[HSE06] wurtzite aluminum nitride, interstitial H atom complexed with Ca at the Al position, defect charge +1, electron spin 1/2, point symmetry ~C1: spin population summed over all Al atoms = 0.00 electrons, spin population summed over all Ca atoms = 0.05 electrons, spin population summed over all H atoms = 0.00 electrons, spin population summed over all N atoms = 0.95 electrons
[r²SCAN on HSE06 geometries] alpha-aluminum oxide [R-3c], Ca at the Al position, charge state +1, total spin 1, approximate point group C1: spin population summed over all Al atoms = -0.03 electrons, spin population summed over all Ca atoms = 0.03 electrons, spin population summed over all O atoms = 2.00 electrons
[DD-PBE0 on HSE06 geometries] rutile titania [P4_2/mnm], interstitial H atom complexed with Al at the Ti position, defect charge -1, electron spin 1/2, point symmetry ~C1: spin population summed over all Al atoms = 0.00 electrons, spin population summed over all H atoms = 0.00 electrons, spin population summed over all O atoms = 0.04 electrons, spin population summed over all Ti atoms = 0.96 electrons